Calculated properties

r2SCAN+U gives Li3Ni4SbO8 (C2/m, #12) a spontaneous magnetization of 0.31 T. HSE predicts that Zn3(PO4)2·4H2O (P-1) has a calculated band gap of 6.0 eV. r²SCAN gives Sn3(PO4)2 (P21/c, #14) a calculated min. direct gap (incl. SOC) of 4.00 eV. r2SCAN+U gives Ca2CrNb2O8 (P-1) a ratio of bulk to shear moduli (K/G) of 2.42, a longitudinal sound velocity vL of 5.74 km s⁻¹, a S-wave velocity VS of 2.96 km s⁻¹, a mean acoustic wave velocity of 3.31 km s⁻¹, a TD of 424 K and a minimum lattice thermal conductivity κ_min of 1.2 W/(m K). r²SCAN gives Hf4C2PS (P-6m2) a reflectance (λ = 450 nm) of 38 %, a reflectance (λ = 550 nm) of 42 %, a reflectance (λ = 633 nm) of 52 % and a reflectance (λ = 650 nm) of 53 %. r²SCAN gives Ba4Cu3Al (Pmm2) a λ at the reflectance dip of 420 nm and a reflectivity at the bottom of the spectral dip of 41 %. r²SCAN gives RhSi4 (P3121, #152) a reflectance (λ = 450 nm) of 55 %, a reflectance (λ = 550 nm) of 54 %, a reflectance (λ = 633 nm) of 52 % and a reflectance (λ = 650 nm) of 51 %. r²SCAN gives Sr2Au4Sn3Bi (P-4m2) a NN Au–Sn separation of 2.65 Å, a NN Au–Bi separation of 2.90 Å and a NN Sr–Au separation of 3.59 Å.